Formula	Symmetry	Case	Functional	Result
TaNbN₂	C2/m	+3% biaxial strain in (001), no Poisson relaxation	MACE-MPA-0 (machine-learned potential)	ΔE vs. the undeformed cell 45.74 meV atom⁻¹; mean in-plane stress σ_∥ (positive = tensile) 21.16 GPa
BaCaCd₂Si₂	Pmm2	-	PBE	formation energy -0.27 eV/atom